When a defect pair of an interstitial hydrogen atom and a substitutional nitrogen impurity at the oxygen site in monoclinic HfO2 (4-coordinate O site, mean O–Hf bond length 2.20 Å, spin-only moments 1 μB (charge -1) and 0 μB (charge -2), charge -1 in a higher-lying local minimum) is calculated with HISS (remark: one charge is never the lowest (negative U); the pair isn't bound at some charges; one vibration describes it poorly; the host also self-traps holes; from an extrapolated curve; such barriers missed their lab check, and real ones can be far lower), the Eb,p (classical, CC diagram, q = -2 before capture) is 0.65 eV.

We ran HSE06 hybrid DFT on a substitutional germanium impurity at the nitrogen site in beta-Si3N4 (at the N site with 3 Si neighbors (average distance 1.74 Å), spin moment 1 μB in the -2 charge state and 0 μB in the -3 charge state) (remark: it has rearranged away from the named sites; one charge is never the lowest (negative U); such barriers missed their lab check, and real ones can be far lower) and found that its classical thermal barrier for electron capture from the 1D configuration-coordinate model, starting charge state -2 is 0.14 eV, its activation barrier for capture of an electron at charge -2, Marcus model is 0.13 eV and its hole capture barrier from Marcus theory (initial charge state -3) is 1.95 eV.